Task: estimate the PBEsol + Landauer transport result for the B impurity in a Σ7 [-111](321) symmetric tilt boundary of BCC Mo (at interstitial sites, 2.69 atoms nm⁻² of solute) (remark: the same calculation in r2SCAN missed its lab check on pure metals' clean boundaries; the solute changed the boundary's structure; may not be converged).
Answer: excess specific resistance relative to the clean boundary 0.068 fΩ m², Sharvin-corrected specific resistance 0.807 fΩ m², average reflection probability R 49.8 % and Landauer conductance divided by cross-sectional area 0.6178 ×10¹⁵ S/m²

Task: estimate the PBEsol + Landauer transport result for interstitial O at the hcp Ru (12 -10 -2 3)/(-4 -6 10 13) asymmetric 53° boundary (161 sites prescreened with a machine-learned potential, this one at rank 1 from the most stable, 0.77 solute atoms per square nanometre) (remark: the same calculation in r2SCAN missed its lab check on pure metals' clean boundaries).
Answer: excess specific resistance relative to the clean boundary 0.038 fΩ m², Sharvin-corrected specific resistance 0.825 fΩ m², average reflection probability of electrons arriving from the (12 -10 -2 3) grain 53.0 %, average reflection probability of electrons arriving from the (-4 -6 10 13) grain 60.1 % and Landauer conductance divided by cross-sectional area 0.6854 ×10¹⁵ S/m²

Q: What does r2SCAN + Landauer transport give for S at the Σ3(112)[1-10] symmetric tilt GB in fcc Rh (at interstitial sites, 2.83 atoms nm⁻² of solute) (remark: this method missed its lab check on pure metals' clean boundaries; the functionals differ widely on the added resistance; may not be converged)?
A: The excess specific resistance relative to the clean boundary is 0 fΩ m², the Sharvin-corrected specific resistance is 0.367 fΩ m², the average reflection probability R is 45.9 % and the Landauer conductance divided by cross-sectional area is 1.250 ×10¹⁵ S/m².

Task: estimate the r2SCAN + Landauer transport result for H at the Σ11 (113)[1-10] symmetric tilt grain boundary in fcc Cu (at interstitial sites, 1.18 atoms nm⁻² of solute) (remark: this method missed its lab check on pure metals' clean boundaries; may not be converged).
Answer: excess specific resistance relative to the clean boundary 0.0207 fΩ m², Sharvin-corrected specific resistance 0.0857 fΩ m², average reflection probability R 8.86 % and Landauer conductance divided by cross-sectional area 1.034 ×10¹⁵ S/m²

Q: What does LAK + Landauer transport give for interstitial H at the Σ5 (210)[001] symmetric tilt grain boundary in CsCl-type NiAl (2.73 solute atoms per nm²) (remark: the same calculation in r2SCAN missed its lab check on pure metals' clean boundaries; may not be converged)?
A: The excess specific resistance relative to the clean boundary is 0.046 fΩ m², the Sharvin-corrected specific resistance is 0.897 fΩ m², the average reflection probability R is 47.7 % and the Landauer conductance divided by cross-sectional area is 0.5313 ×10¹⁵ S/m².

Q: What does r2SCAN + Landauer transport give for Si substituting for Al at the Σ3 (112)[1-10] symmetric tilt grain boundary in CsCl-type RuAl (4.59 solute atoms per nm²) (remark: this method missed its lab check on pure metals' clean boundaries; the solute hardly binds there; the solute's site lies off the boundary plane; may not be converged)?
A: The excess specific resistance relative to the clean boundary is 0.071 fΩ m², the Sharvin-corrected specific resistance is 0.726 fΩ m², the average reflection probability R is 49.8 % and the Landauer conductance divided by cross-sectional area is 0.6860 ×10¹⁵ S/m².